Computed values

BiTeCl (P63mc, No. 186), neutral tellurium vacancy, under +1.6% of biaxial strain in the (0001) plane (on the ordered crystal's own axes), 24-atom cell
functional: PBE+D3(BJ)
avg. 1NN radial relaxation around the defect (+ outward, − inward): -0.230 angstrom
largest displacement magnitude among host-lattice atoms: 0.400 angstrom

In2Al3As4Sb (Cm, No. 8), neutral aluminum on the arsenic site (site 3 of 4), 30-atom cell
functional: PBE
avg. 1NN radial relaxation around the defect (+ outward, − inward): 0.019 angstrom
largest displacement magnitude among host-lattice atoms: 0.235 angstrom

Ba2LaTaO6 (R-3, No. 148), neutral oxygen vacancy, 40-atom cell
functional: PBEsol
avg. 1NN radial relaxation around the defect (+ outward, − inward): 0.042 angstrom
largest displacement magnitude among host-lattice atoms: 0.315 angstrom

NbMoS2Se2 (P-6m2, No. 187), neutral selenium on the molybdenum site, 24-atom cell
functional: rev-vdW-DF2
avg. 1NN radial relaxation around the defect (+ outward, − inward): 0.229 angstrom
largest displacement magnitude among host-lattice atoms: 0.578 angstrom

Ni3S4 (I41/amd), neutral Ni-on-S antisite, 28-atom cell
functional: PBEsol
avg. 1NN radial relaxation around the defect (+ outward, − inward): 0.119 angstrom
largest displacement magnitude among host-lattice atoms: 0.320 angstrom

CaPd2As2 (I4/mmm), neutral As-on-Ca antisite, 25-atom cell
functional: r²SCAN
avg. 1NN radial relaxation around the defect (+ outward, − inward): -0.012 angstrom
largest displacement magnitude among host-lattice atoms: 0.180 angstrom

SnGeO4 (Cmmm, No. 65), neutral oxygen vacancy (next to 1 Ge and 2 Sn), 24-atom cell
functional: PBEsol
avg. 1NN radial relaxation around the defect (+ outward, − inward): -0.097 angstrom
largest displacement magnitude among host-lattice atoms: 0.189 angstrom

TaSbO5 (Pm), neutral Sb-on-Ta antisite, 28-atom cell
functional: PBEsol
avg. 1NN radial relaxation around the defect (+ outward, − inward): 0.006 angstrom
largest displacement magnitude among host-lattice atoms: 0.128 angstrom

ZrNbF6 (Fm-3m, No. 225), neutral niobium vacancy, 32-atom cell
functional: r²SCAN
avg. 1NN radial relaxation around the defect (+ outward, − inward): 0.143 angstrom
largest displacement magnitude among host-lattice atoms: 0.143 angstrom

CdMg3O4 (Pm, No. 6), neutral cadmium vacancy, 32-atom cell
functional: PBEsol
avg. 1NN radial relaxation around the defect (+ outward, − inward): 0.145 angstrom
largest displacement magnitude among host-lattice atoms: 0.476 angstrom

SrCaPBr (P4/mmm, No. 123), neutral calcium on the strontium site, 32-atom cell
functional: PBEsol
avg. 1NN radial relaxation around the defect (+ outward, − inward): -0.058 angstrom
largest displacement magnitude among host-lattice atoms: 0.058 angstrom

rutile-type RuO2, neutral ruthenium vacancy, 24-atom cell
functional: PBEsol
avg. 1NN radial relaxation around the defect (+ outward, − inward): 0.187 angstrom
largest displacement magnitude among host-lattice atoms: 0.227 angstrom

LiPtF6 (R-3, No. 148), neutral platinum on the lithium site, 32-atom cell
functional: PBEsol
avg. 1NN radial relaxation around the defect (+ outward, − inward): 0.016 angstrom
largest displacement magnitude among host-lattice atoms: 0.157 angstrom

MgGeN2 (P3m1, No. 156), neutral nitrogen vacancy (next to 3 Ge and 1 Mg), 36-atom cell
functional: PBEsol
avg. 1NN radial relaxation around the defect (+ outward, − inward): -0.017 angstrom
largest displacement magnitude among host-lattice atoms: 0.057 angstrom

MgZnO2 (Pm, No. 6), neutral magnesium vacancy (site 3 of 3), 24-atom cell
functional: r²SCAN
avg. 1NN radial relaxation around the defect (+ outward, − inward): 0.224 angstrom
largest displacement magnitude among host-lattice atoms: 0.256 angstrom

Zr2InC MAX phase (P63/mmc), neutral In vacancy, 32-atom cell
functional: r²SCAN
avg. 1NN radial relaxation around the defect (+ outward, − inward): 0.001 angstrom
largest displacement magnitude among host-lattice atoms: 0.031 angstrom